Ti5Mn4Cu in P4/mmm, (101) surface, 11.6 Å film / GGA-PBEsol / WF 3.7 eV
ScHfZn2 intermetallic in P4/mmm, No. 123, (110)-oriented surface, 6.9-Å-thick slab / SevenNet-l3i5 (machine-learned potential) / surface energy γ 1.0 J m-2
Cd3HgZn2Te6 (cadmium mercury zinc telluride) in Pm, No. 6, neutral point defect v_{Te} (next to 2 Cd, 1 Hg and 1 Zn), 24-atom simulation cell, with respect to the elemental phases / r²SCAN / E_f 2.0 eV
(010)-oriented ordered Bi2S2.5Se0.5 surface in C2/m, No. 12, 4.0-Å-thick slab / MS1 / computed band gap E_g 1.6 eV
Cs4Rb4ZnHgBi4 in C2/m / LDA (remark: doubtful: it includes the strain energy of another functional's geometry) / alloy formation enthalpy from the R-3m parent compounds Cs2Rb2HgBi2 and Cs2Rb2ZnBi2 0.653 meV/atom
PoO2 in Fm-3m, No. 225, point defect Te_{Po}, 1/16 substitution / r²SCAN / computed largest eigenvalue gap in the neighborhood of the Fermi level 1.726 eV / computed electronic gap between occupied and empty levels 1.726 eV
Sc3RhGaAl2Sn2 in Amm2, (010) surface, 12.0 Å film / r²SCAN+rVV10 / N(E) within ~0.2 eV of E_F 0.447 states/eV per atom
BeZnS2 (beryllium zinc sulfide) in Cm, No. 8, (010)-oriented surface, 7.2-Å-thick slab / r²SCAN+D4 / ionisation energy 6.6 eV
ZnInNO in Pca21, No. 29 / r²SCAN / cell volume per atom 14 A^3/atom
TiBiO4 (titanium bismuth oxide) in Cmcm, No. 63 / MGGAC / N(E) within ~0.4 eV of E_F 0.590 states/eV per atom
TaW2MoSe8 (tantalum tungsten molybdenum selenide) in Cm, No. 8, point defect Te_{Se} (site 8 of 8), 12.5% Te substitution / LDA / N(E) within ~0.4 eV of E_F 0.298 states/eV per atom
PdAu2Sn6 in C2/m, (100) surface, 10.1 Å film / r²SCAN / mean nearest-neighbour (NN) spacing 2.760 Å / slab thickness between the outermost nuclei 9.572 Å / shortest interatomic distance 2.677 Å
Pb6SnSe4Te3 in Cm, No. 8, neutral point defect v_{Pb} (site 1 of 6), supercell size: 42 atoms / HSE / computed largest eigenvalue gap in the neighborhood of the Fermi level 0.686 eV / computed electronic gap between occupied and empty levels 0.000 eV
CsScS2 (cesium scandium sulfide) in R3m, No. 160 / HSE / length of lattice vector a 3.871 Å / unit-cell parameter c 23.96 Å / mass per unit volume 3.878 g/cc / mean nearest-neighbour (NN) spacing 2.821 Å / mean Cs–neighbor distance (13 nearest neighbors) 3.683 Å
BaSrMg10Ni4 in C2/m / r²SCAN / cell volume per atom 22 A^3/atom
Zr3Nb2N5 (zirconium niobium nitride) in C2/m, No. 12, (100)-oriented surface, 13.8-Å-thick slab / BEEF-vdW / computed band gap E_g 0.0 eV
ordered P2Se1.5S1.5 in P21, No. 4 / PBE0-1/3 (remark: doubtful: it includes the strain energy of another functional's geometry) / alloy formation enthalpy from the P21/c parent compounds P2S3 and P2Se3 2.074 meV/atom
KNaSmNbO5 in P4/nmm, No. 129, neutral point defect v_{K}, supercell size: 36 atoms / GGA-PBEsol / mean outward NN displacement Δr around the defect 0.122 Å / displacement d_max of the most displaced host atom 0.123 Å
KGa intermetallic in Pnma, No. 62 / GGA-PBEsol / N(E) within ~0.4 eV of E_F 0.345 states/eV per atom
(001)-oriented ordered Mg0.5Zn0.5O surface in I41/amd, No. 141, 8.5-Å-thick slab / r²SCAN / mean nearest-neighbour (NN) spacing 2.097 Å / slab thickness between the outermost nuclei 6.500 Å / shortest interatomic distance 2.072 Å
Mg6AgAl intermetallic in I4/mmm, No. 139, (100)-oriented surface, 4.5-Å-thick slab / SG4 (remark: doubtful: it includes the strain energy of another functional's geometry) / surface energy γ 0.9 J m-2
TiRuNiAl intermetallic in F-43m, No. 216, point defect Cu_{Ni}, 1/8 substitution / r²SCAN+rVV10 / N(E) within ~0.4 eV of E_F 0.632 states/eV per atom
HfTi2Ga2 intermetallic in P4/mbm, No. 127, (100)-oriented surface, 10.8-Å-thick slab / HISS / WF 4.1 eV
MnCoPt6Pd2Ni2 in Pm, No. 6 / GGA-PBEsol / N(E) within ~0.4 eV of E_F 1.224 states/eV per atom / spin polarisation near the Fermi level -23.40 % / highest spin magnetic moment among all atomic sites 3.588 μB